{"formula": "Ru2GaAl", "sg": "P4/mmm", "xc": "r²SCAN+rVV10", "V/N [Å^3/atom]": 13.3}
{"formula": "RbTl₂NbSe₄", "sg": "#121", "case": "under 2 GPa", "xc": "DFT-HSE06", "calculated smallest valence-to-conduction band gap at the same k-point [eV]": 2.555}
{"formula": "BeZn3Te4", "sg": "I-42m", "case": "-1% biaxial strain in the (001) plane", "xc": "OFR2", "V/N [Å^3/atom]": 26.1}
{"formula": "FeCo₂Ir₆", "sg": "#162", "xc": "DFT (LDA)", "remark": "not the ground state; doubtful: it includes the strain energy of another functional's geometry", "formation energy referenced to the P3̄m1 phases of FeIr₂ and CoIr₂ [meV per atom]": -5.968}
{"formula": "Nb₂Cu", "sg": "#140", "xc": "HSE12", "lowest optical-branch frequency at the BZ center (negative for an imaginary mode) [cm-1]": 13.46}
{"formula": "Ti2Cu5Pd", "sg": "I4/mmm", "xc": "WC", "magnetic moment [μB/atom]": 0.18}
{"formula": "Mg2Al2S3Te2", "sg": "P-3m1", "case": "at 4.5 GPa", "xc": "DFT (LDA)", "lowest optical-branch frequency at the BZ center (negative for an imaginary mode) [cm-1]": 38.92}
{"formula": "TiCuZnAl", "sg": "#47", "xc": "PET-OMat-S (machine-learned potential)", "remark": "without LO-TO splitting", "highest phonon wavenumber at q = 0 (without LO–TO splitting) [cm-1]": 346}
{"formula": "LiAgF₂", "sg": "#194", "xc": "PBEsol+D3(BJ)", "calculated smallest valence-to-conduction band gap at the same k-point [eV]": 1.974}
{"formula": "NaLiCdSnTe₄", "sg": "#82", "xc": "SOGGA11", "electron effective mass [m_0]": 0.57}
{"formula": "YPdIn", "sg": "#189", "xc": "DFT-r2SCAN", "calculated E_gap [eV]": 0.00}
{"formula": "CsAg₂YCl₆", "sg": "#148", "xc": "r²SCAN+SOC", "electron effective mass [m_0]": 0.52}
{"formula": "ZrCu₂Ge₂", "sg": "#69", "xc": "DFT-r2SCAN", "V/N [Å^3/atom]": 15.4}
{"formula": "CdSn₂Se₃", "sg": "#164", "xc": "MACE-MPA-0 (machine-learned potential)", "B_0 [GPa]": 50}
{"formula": "Na3Br2Cl", "sg": "Cmcm", "xc": "SevenNet-l3i5 (machine-learned potential)", "remark": "without LO-TO splitting", "highest phonon wavenumber at q = 0 (without LO–TO splitting) [cm-1]": 206}
{"formula": "RuNiCuAl₃", "sg": "#99", "xc": "DFT-HSE06", "B_0 [GPa]": 160}